Simulation summary

wurtzite (B4) ZnO with a bare (10-10) surface, surface O atom (bonded to 3 Zn, and to Si of the adsorbate; 0.2 Å above the adsorbate-free surface's top heavy atom) beside the adsorbed product of the step SiMe3(NMe2) → SiMe3* + NMe2*, coverage 0.75 per nm²
functional: r2SCAN+rVV10
remark: the product may have lower forms
shortest O–Zn bond: 2.05 Å
max. O-Zn bond distance: 2.17 Å
O–Si bond length to the adsorbate: 1.69 Å

bare amorphous InGaZnO4, surface O atom (bonded to 2 Zn, and to Cl of the adsorbate; 0.9 Å below the adsorbate-free surface's top heavy atom) beside reacted Cl2 (split into Cl (on Zn) and Cl (on O and Zn)), coverage 0.86 per nm²
functional: r2SCAN+rVV10
remark: one small patch, and a learned potential made the glass; other products may be lower
shortest O–Zn bond: 1.99 Å
max. O-Zn bond distance: 2.01 Å
O–Cl bond length to the adsorbate: 1.69 Å